DFT results

compound & space group & case & theory & remark & formation energy [eV per atom] \\
\hline
NbSTe & R3m, No. 160 & - & PBE+D3(BJ) & - & -0.8 \\
NaLiSe$_{2}$ & P3m1, No. 156 & - & DFT-PBEsol & - & -0.8 \\
TaNbW$_{2}$C$_{2}$N$_{2}$ & Pmm2, No. 25 & m/n superlattice, m = 3, n = 3 & DFT (r2SCAN) & - & -0.8 \\
Ti$_{2}$FeNiSn$_{2}$ & P$\bar{4}$m2, No. 115 & m/n superlattice, m = 1, n = 1 & PET-OMat-S (machine-learned potential) & - & -0.3 \\
Al$_{2}$Ga$_{2}$P$_{3}$As & Pm, No. 6 & m/n superlattice, m = 2, n = 2 & AM05 & doubtful: it includes the strain energy of another functional's geometry & -0.4 \\
Cu$_{2}$OSe & C2, No. 5 & - & MACE-MPA-0 (machine-learned potential) & doubtful & -0.3 \\
CdMgZn2S4 & P3m1 & - & MS2 & doubtful: it includes the strain energy of another functional's geometry & -0.9 \\
Sb2Te3 & - & sheet & PBE+D3(BJ) & - & 0.0 \\
Al$_{2}$SeS & - & atomically thin sheet & DFT (LDA) & doubtful: it includes the strain energy of another functional's geometry & -0.8 \\
Sc2InN3 & Immm & - & PET-OMat-S (machine-learned potential) & - & -1.2 \\
Sc$_{2}$GaN$_{3}$ & I4/mmm, No. 139 & - & SevenNet-0 (machine-learned potential) & - & -1.3 \\
Hf$_{2}$TiCrN$_{4}$ & P$\bar{3}$m1, No. 164 & m/n superlattice, m = 2, n = 2 & PET-OMat-S (machine-learned potential) & - & -1.2 \\
CoPtCu$_{2}$ & P4mm, No. 99 & - & DFT-PBE & - & 0.0 \\
AgPtCuAl & P4/mmm & 2 + 2 superlattice & DFT (r2SCAN) & doubtful: it includes the strain energy of another functional's geometry & -0.4 \\
WMoCo6 & P-6m2 & - & RPBE & - & 0.0 \\
HgMgSeTe & Pmm2, No. 25 & - & PBE+D3(BJ) & doubtful: it includes the strain energy of another functional's geometry & -0.5 \\